Simulation summary

PBEsol+DMFT predicts that the (110) facet of ZrTiFe2 [#123] (6.4 Å thin film) has a largest screened d-shell local moment in the paramagnetic phase of 0.787 μB, a largest instantaneous d-shell magnetic moment of 1.939 μB and an effective mass enhancement of 1.741.

PBEsol+DMFT gives 1T-vanadium diselenide a largest screened d-shell local moment in the paramagnetic phase of 0.625 μB and a largest instantaneous d-shell magnetic moment of 1.927 μB.

PBEsol+DMFT gives ScZrRuCo [#99] a largest screened d-shell local moment in the paramagnetic phase of 0.270 μB and a largest instantaneous d-shell magnetic moment of 1.462 μB.

PBEsol+DMFT predicts that MnPtSe4 [#12] (remark: not the ground state) has a largest screened d-shell local moment in the paramagnetic phase of 3.530 μB and a largest instantaneous d-shell magnetic moment of 3.727 μB.

PBEsol+DMFT gives the (100) facet of WCo3 [#139] (3.6 Å thin film) a largest screened d-shell local moment in the paramagnetic phase of 0.648 μB, a largest instantaneous d-shell magnetic moment of 1.553 μB and an effective mass enhancement of 1.906.

PBEsol+DMFT predicts that a (110)-cut slab of strontium pyrovanadate (slab thickness of about 12 Å, indexed in the ordered cell, O atoms nearest the surface replaced with S) has a largest screened d-shell local moment in the paramagnetic phase of 0.000 μB and a largest instantaneous d-shell magnetic moment of 1.526 μB.

PBEsol+DMFT predicts that Ni7SiAl8 [Fd-3m] (far pair) has a largest screened d-shell local moment in the paramagnetic phase of 0.035 μB and a largest instantaneous d-shell magnetic moment of 0.931 μB.

PBEsol+DMFT gives Ru2Ge3 [P-4c2] a largest screened d-shell local moment in the paramagnetic phase of 0.047 μB and a largest instantaneous d-shell magnetic moment of 1.458 μB.

PBEsol+DMFT gives MgV2O5 [#63] a largest screened d-shell local moment in the paramagnetic phase of 1.018 μB and a largest instantaneous d-shell magnetic moment of 1.593 μB.

PBEsol+DMFT predicts that the (100) facet of CrFe5Ni6 [#12] (6.1 Å thin film) has a largest screened d-shell local moment in the paramagnetic phase of 2.403 μB and a largest instantaneous d-shell magnetic moment of 2.678 μB.

PBEsol+DMFT predicts that the neutral V_Ni defect (next to 8 Ni and 4 Ta) in TaNi6In [#123] (supercell size: 32 atoms) has a largest screened d-shell local moment in the paramagnetic phase of 0.051 μB and a largest instantaneous d-shell magnetic moment of 1.033 μB.

PBEsol+DMFT predicts that hcp ruthenium has a largest screened d-shell local moment in the paramagnetic phase of 0.106 μB and a largest instantaneous d-shell magnetic moment of 1.584 μB.